1. orthorhombic Rh5Ti3 (Cmmm): DFT (r2SCAN) elastic constant (C44) 128 GPa, elastic constant (C55) 98.6 GPa, elastic constant (C66) 117 GPa
2. monoclinic Fe2Ca2Si2N (C2/m): DFT (r2SCAN) elastic constant (C44) 75.4 GPa, elastic constant (C55) 61.2 GPa, elastic constant (C66) 66.6 GPa, elastic constant (C15) 10.1 GPa, elastic constant (C25) 5.1 GPa, elastic constant (C35) -9.6 GPa
3. tetragonal SnAgPt2 (P4/mmm): DFT (r2SCAN) states at the Fermi level per eV per atom of its element (Pt 5d) 0.25, states at the Fermi level per eV per atom of its element (Ag 4d) 0.092, states at the Fermi level per eV per atom of its element (Sn 5s) 0.051, states at the Fermi level per eV per atom of its element (Sn 5p) 0.43
4. tetragonal InAuMg2Se4 (I-42m): hybrid DFT (HSE06) theoretical least direct gap 1.61 eV, theoretical band gap with spin-orbit coupling 1.52 eV, theoretical least direct gap with spin-orbit coupling 1.52 eV